Simulation summary

crystal	symmetry	case	functional	remark	result
polar orthorhombic (Pca21) Hf0.5Zr0.5O2 with La on 6.25% of the cation sites and Ta on 6.25% of the cation sites	-	stress-free, one quasi-random Hf14Zr14La2Ta2O64 cell	DFT-r2SCAN	not checked against measurements	Hill average of the bulk modulus, KH 198 GPa; Hill shear modulus, GH 102 GPa
the reaction Ru(C6H6)(chd)* → Ru(cyclo[CCHCHCHCHCH])(chd)* + H* on Ru(0001) precovered with 1.3 C6H6 per nm²	-	1.59 nm² cell, chd: 1,3-cyclohexadiene	optB88-vdW//rev-vdW-DF2	the same calculation in rev-vdW-DF2 missed its lab check on clean surfaces' barriers; the barrier may be too high, as the path starts above the reactants' lowest state	activation energy from the adsorbed reactant 0.63 eV; reverse activation energy relative to the separately adsorbed products 2.90 eV
low-density a-InGaZnO4 (ρ = 5.53 g/cm³)	-	O atom (neighbours Ga at 1.89 Å (which has 4 O), Ga at 1.90 Å (4 O), Ga at 1.97 Å (4 O); 3.83 Å from the defect) at an O vacancy (charge +2; the missing O was bonded to 2 In and 1 Ga; nearest metals In at 2.5 Å, Ga at 3.0 Å, In at 3.0 Å, Zn at 3.1 Å and In at 3.3 Å), 1 eV smearing, energy calibration from the experimental ZnO peak position	r2SCAN with a full core hole	such values missed their lab check; a learned potential made the glass	photon energy at which the O K-edge absorption cross section first reaches 0.25 Mb 533.05 eV; O K-edge absorption centroid position in the 528–548 eV window 538.47 eV; O K-edge NEXAFS peak position (1st of 2) 535.1 eV; energy of the 2nd of 2 peaks in the O K-edge XANES 540.3 eV
SiO2 on the Si3N4 substrate	-	Si atom (bonded to 1 O at 1.65 Å and 3 N at 1.65 to 1.75 Å; 1.6 Å from the defect's centre; 0.3 Å into the amorphous SiO2 from the interface) at an O vacancy (charge 0; 1.4 Å into the amorphous SiO2 from the interface) in a stack	PBEsol ΔSCF on HSE06 geometries	atoms' shifts narrowly missed their lab check; one small model of the interface; atoms move off their sites; the frozen core made Si's shifts 12% too large in test molecules; includes this model's interface dipole	Si 2p binding energy shift relative to the average inside the defect-free amorphous Si3N4 -0.36 eV; initial-state Si 2p CLS vs. the mean line of the defect-free a-Si3N4 interior -0.64 eV; screening contribution to the Si 2p binding-energy shift with respect to the average inside the a-Si3N4 without the defect 0.28 eV
InF⁻ + Br dissociation channel of electron attachment to an isolated InFBr molecule	-	-	CCSD(T)//ωB97X-D3(BJ)	not checked against measurements	thermochemical threshold Eth(0 K) 0.97 eV
Si(110):H	-	reaction AsH3(g) + H* → AsH2* + H2(g) (exchange with a surface group; the two bonds swap partners) at a surface Si atom, cell cross-section 1.25 nm² parallel to the surface	ωB97M-V//r2SCAN+rVV10 with a CCSD(T) cluster correction	not checked against measurements	activation barrier from the adsorbed state 2.43 eV; ETS relative to separated reactants 2.24 eV; reverse activation barrier measured from the adsorbed final state 2.66 eV; overall barrier height, largest energy difference between any state and a later, higher one, counting desorption 2.43 eV
alpha-quartz germania	-	pair made of H in an interstitial position and an O vacancy (H_{i}–V_{O}), charge 0, spin 1/2, about C1 symmetry, nucleus: O with 1 H at 0.98 Å and 2 Ge at 1.80 to 2.17 Å, 3.75 Å from the atom with the most spin	DFT-HSE06	this charge is never the stable one	isotropic hyperfine interaction with the oxygen-17 nucleus -39.3 MHz; ¹⁷O axial hyperfine parameter b with A∥ = a + 2b -2.54 MHz; CQ(¹⁷O) 8.29 MHz; asymmetry parameter η 0.56; spin-up minus spin-down electron count in the atom's Voronoi cell 0.019 electrons; l = 0 projected spin population in the atom's PAW sphere 0.004 electrons
a free-standing (11-20) film of 10 cation layers cut from wurtzite (P63mc) GaN	-	bare	r2SCAN on r2SCAN+rVV10 geometries	not checked against measurements	surface formation energy (mean of both faces) 1.96 J m⁻²; energy referenced to the bulk hexagonal wurtzite (P63mc) crystal 350.7 meV per cation; abs(E_vac(top face) − E_vac(bottom face)) 0.00 eV
Rh (rhodium metal)	Fm-3m	(100) slab, reconstruction not included	DFT-PBEsol	not checked against measurements	surface formation energy 2.85 J m⁻²
polar orthorhombic (Pca21) HfO2 with Lu on 3.12% of the cation sites and Nb on 3.12% of the cation sites	-	stress-free, one quasi-random Hf30LuNbO64 cell	DFT-r2SCAN	-	mean static dielectric constant at fixed strain 22.2; static dielectric constant for E ∥ a (long axis), clamped cell 19.7; low-frequency dielectric constant along [010], clamped cell 24.2; ε33^S (static, polar axis c) 22.6
V_O with added N near the a-SiO2/a-InGaZnO4 interface (model 2)	-	in the amorphous SiO2, 1.7 Å away from interface 1	HISS	one site in one model; a nearby site is lower; a lower state of another sort isn't counted; includes a wider rearrangement of the stack; not checked against measurements	N binding energy at fixed charge state q = +1 (free-atom reference, positive = bound) 4.81 eV
one Co atom on free-standing monolayer 1H-WS2 with two neighbouring empty S columns	-	-	RPBE on r2SCAN+rVV10 geometries	not checked against measurements; assumes that the spin changes freely	activation energy for penetration of the sheet from the site where it lands 1.86 eV
binding of Cl⁻ to [Ge(H2O)4]²⁺ in water to give [GeCl(H2O)2]⁺ and 2 H2O	-	-	ωB97M-V/SMD//B3LYP-D4 with 12 explicit outer waters	this method missed its lab check; the method's mean absolute error on like measurements is 1.8 log units	log stability constant (log₁₀ K) at 25 °C 3.5; standard-state reaction Gibbs free energy (25 °C) -19.8 kJ mol⁻¹
4-layer stack of InSe in AbbA CaaC AccA CaaC stacking	-	bottom-up stacking notation, uppercase anions	HSE06 on r2SCAN+rVV10 geometries	not checked against measurements	difference in mean electrostatic potential at the atomic sites (layer 2 minus layer 1, counted from the bottom) 12.6 mV; difference in mean electrostatic potential at the atomic sites (layer 3 minus layer 2, counted from the bottom) -1.1 mV; difference in mean electrostatic potential at the atomic sites (layer 4 minus layer 3, counted from the bottom) -12.8 mV
fcc Rh(111)/hcp Ru(0001) (2 atomic layers)/fcc Rh(111) stack	-	ordered from bottom to top, strained by ≤ 0.4%, parallel close-packed rows, top and bottom leads aligned	DFT-PBEsol	the same calculation in r2SCAN missed its lab check; an idealized interface	work of adhesion between the ruthenium and the upper rhodium 5.54 J m⁻²
polar orthorhombic (Pca21) ZrO2 with Ga on 6.25% of the cation sites, Sc on 6.25% of the cation sites and compensating vacancies on 3.12% of the O sites	-	stress-free, one quasi-random Zr28Ga2Sc2O62 cell, single domain, axis 1 the long one and 3 along the polarization as counted from fluorite	r2SCAN+rVV10	not checked against measurements; the polar phase is strongly distorted; functionals disagree widely	d33,f of a substrate-clamped film along the c axis -6.11 pm/V
the gas-phase dissociative ionization e⁻ + Hguan → CH3CHNC(N(CH3)2)NHCH(CH3)2 + CH3⁺ + 2 e⁻	-	parent molecule: N,N'-diisopropyl-N'',N''-dimethylguanidine	ωB97M-V//ωB97X-D3(BJ)	-	thermochemical threshold Eth(0 K) 12.98 eV
methylated amorphous SiO2 with 2.8 × 10¹⁴ Si-CH3/cm² and 1.4 × 10¹⁴ OH/cm² (SiOCH model)	-	reaction O-H* + RuCp2 → O-Ru(C5H5)* + CpH (RuCp2 = bis(cyclopentadienyl)ruthenium), 1.45 nm² periodic slab, gas held at 10 Pa	transition-state theory on r2SCAN+rVV10	this method missed its lab check on sticking probabilities; a lower path may exist; one patch of a glass that a learned potential made; the slab may have a lower form	Arrhenius Ea of the reaction from the adsorbed state at 250 °C 1.96 eV; log10 of the first-order pre-exponential factor for reaction of the adsorbed species in s⁻¹ at 250 °C 12.2; log10 of the rate constant from the adsorbed state in s⁻¹ at 250 °C -6.7; log10 kr (reverse reaction, kr in s⁻¹) at 250 °C 6.3; log10 of the reaction probability per impingement at T = 250 °C -19.2
amorphous gallium zinc oxide (Ga:Zn = 2:1 in atomic ratio) with interstitial oxygen	-	charge 0, as a peroxide ion, with O bonded to Ga at 1.86 Å, Ga at 1.92 Å, and O bonded to Ga at 2.04 Å, Zn at 2.11 Å	DFT-r2SCAN	a learned potential made the glass	O–O bond distance 1.480 angstrom; highest local vibrational mode frequency of the defect (harmonic, frozen host) 863 1/cm; mean atoms-in-molecules (AIM) charge of that oxygen -0.72 e
H-containing amorphous SiBCN (8 at.% H, simulated as Si28B24N54C8H10)	-	one H2O molecule, in the limiting constriction of one cell, whose centre lies 1.7 Å from the nearest atom of the undistorted network, shortest contact 1.63 Å for O···B	transition-state theory on r2SCAN+rVV10	not checked against measurements; the glass is a bond-switching model; may hold only below about 10^-3 Pa; for the intact gas, which may also react with the glass; the gas only turns or shifts at the saddle; uncertain by an order of magnitude or more; a real film may be far more permeable	decadic logarithm of the gas permeability coefficient in mol·m⁻¹·s⁻¹·Pa⁻¹ for that cell at infinite dilution and 25 °C -20.5
reaction MoO2Br2(g) + 2 H2(g) + 2/3 NH3(g) → Mo(s) + 1/3 N2(g) + 2 HBr(g) + 2 H2O(g)	-	-	r2SCAN+rVV10//rev-vdW-DF2	this method missed its lab check, putting depositions too far uphill	electronic energy of reaction 1.13 eV; free energy change of the reaction at 200 °C, 1 bar of each gas 0.74 eV; free energy change of the reaction at 300 °C, 1 bar of each gas 0.63 eV; free energy change of the reaction at 400 °C, 1 bar of each gas 0.53 eV
electron-induced dipolar dissociation of gaseous Nb(O)H into O⁻ and NbH⁺	-	-	r2SCAN-D4//ωB97X-D3(BJ)	not checked against measurements	thermochemical threshold Eth(0 K) 13.37 eV
hydroxylated monoclinic HfO2(-111), with 2.3 terminal OH and 2.3 bridging OH per nm²	-	reaction O-SiMe2(NMe2)* + H2O → O-SiMe2(OH)* + HNMe2 (co-reactant's ligand exchange; following O-H* + SiMe2(NMe2)2 → O-SiMe2(NMe2)* + HNMe2; the grafted Si is bonded to one O of the surface), 1.31 nm² cell	HSE06-D3(BJ)//r2SCAN+rVV10	not checked against measurements	adsorption energy before reaction, E(adsorbed) − E(separated) -1.22 eV; reaction energy from separated reactants to separated products 0.41 eV; energy change from the separated reactants to the separated products, at the energetically preferred site found -0.54 eV; product-complex energy relative to the separated reactants (products adsorbed, not yet desorbed) -1.10 eV; desorption energy of the gas-phase product 1.51 eV
ZrF2Cl⁻ + Cl dissociation channel of electron attachment to an isolated ZrF2Cl2 molecule	-	-	PBE0-D3(BJ)//ωB97X-D3(BJ)	not checked against measurements	thermochemical threshold Eth(0 K) 3.96 eV
clean bixbyite In2O3(111) surface	-	C atom (in C2H6N; bonded to 3 H and N; one of 2 alike) of the adsorbed product of the step SiMe3(NMe2) → SiMe3* + NMe2*, coverage = 0.56/nm2	r2SCAN ΔSCF on r2SCAN+rVV10 geometries	not checked against measurements; the product may have lower forms	C 1s core-level shift (CLS) from the C site with 3 H and one N as nearest neighbors in an isolated DMATMS molecule -0.78 eV; initial-state term of the carbon 1s core-level shift (CLS), taking carbon bonded to 3 H and N in an isolated (CH₃)₃SiN(CH₃)₂ molecule as zero 0.57 eV; electronic relaxation component of the C 1s core-electron binding energy (CEBE) shift from C coordinated by 3 H and one N in gas-phase N,N-dimethyltrimethylsilylamine -1.35 eV
Si vacancy on Ni/Si-terminated fluorite NiSi2(331)	-	ideal bulk truncation, energetically most favorable termination	DFT-r2SCAN	not checked against measurements; which defect holds an off-stoichiometry is unsure; this ideal face wouldn't be stable in equilibrium	effective formation energy with chemical potentials set by the stoichiometric bulk crystal at 300 °C 1.25 eV
CH3C(O)OOH + GeH2(GeH3)2 → CH3COOH + GeH2(GeH3)(OGeH3) (in water)	-	undissociated solutes at 1 mol L⁻¹ in pure water, no explicit solvent molecules	PBE0-D3(BJ)/SMD//B3LYP-D4	checked against only a few measurements	free energy of reaction ΔGr (T = 25 °C) -326.2 kJ mol⁻¹
NiAs-type IrSn	P63/mmc	r2SCAN structure	DFT-PBEsol	-	areal ballistic conductance for transport normal to the (0001) plane 0.615 ×10¹⁵ S/m²; areal ballistic conductance for transport normal to the (10-10) plane 0.734 ×10¹⁵ S/m²; areal ballistic conductance for transport normal to the (11-20) plane 0.721 ×10¹⁵ S/m²; areal ballistic conductance for transport normal to the (10-11) plane 0.691 ×10¹⁵ S/m²
gaseous Ta(SiH3)F4	-	-	PBE0-D3(BJ)	-	distance from the central Ta to the ligand Si atom 2.646 angstrom; shortest Ta-F distance, centre to ligand 1.844 angstrom; maximum Ta-F distance between the central atom and its ligands 1.870 angstrom; central Ta atomic charge from intrinsic atomic orbitals 1.91 e; Bader partial charge on the Ta centre 2.68 e
Co(CO)3(NO) adsorbed on bare C54-TiSi2(001)	-	coverage 0.64 per nm², intact	r2SCAN+rVV10	partly dissociated, with a bond stretched by over 18%; the thin slab distorts; the surface is metastable, as it has a lower form; at best metastable, as a reacted form is lower in r2SCAN+rVV10	shortest N(adsorbate)-Si(surface) bond length 1.76 angstrom; largest adsorption-induced change in Co-N bond length 0.406 angstrom; largest adsorption-induced change in N-O bond length 0.344 angstrom; largest adsorption-induced change in C-O bond length 0.098 angstrom
cleavage of the Si–O bond by aqueous HF2⁻ in the Si(OH)2F-OSi(OH)3 cluster model of SiO2	-	plus 3 explicit H2O, etchant conc. 1 M, proceeding associatively	DLPNO-CCSD(T)/CBS//B3LYP-D4 plus ωB97M-V/SMD solvation	this method missed its lab check; the change with temperature is unreliable	log10 of the Eyring rate constant per bond (s⁻¹) at 80 °C and 1 M etchant 5.4
aqueous-phase scission of the germanium–oxygen bond in GeH2(SiH3)-OH (a molecular model for SiGe) by HF	-	plus 3 explicit H2O, etchant conc. 1 M, proceeding associatively	LC-ωPBE-D3(BJ)/SMD//B3LYP-D4	this method missed its lab check	Gibbs energy of activation at 25 °C taken as the largest increase from the reactants or any preceding minimum 62.1 kJ mol⁻¹; log10 of the Eyring rate constant per bond (s⁻¹) at 25 °C and 1 M etchant 1.9